Simulation summary

According to r2SCAN+U, Ag$_2$CrF$_9$K$_3$ (#164) has a resistivity times mean free path along worst axis of 270 ×10⁻¹⁶ Ω m² and a spin polarisation of current of -100 %. According to DFT (r2SCAN), CoZnZr$_6$ (#139) has a resistivity times mean free path along worst axis of 29.7 ×10⁻¹⁶ Ω m² and a spin polarisation of current of -11 %. At the DFT (r2SCAN) level, IrOTi$_3$ (#63) shows a resistivity times mean free path along worst axis of 18.0 ×10⁻¹⁶ Ω m². At the DFT (r2SCAN) level, Cu$_9$LaSr$_2$ (#166) shows a resistivity times mean free path along worst axis of 18.6 ×10⁻¹⁶ Ω m².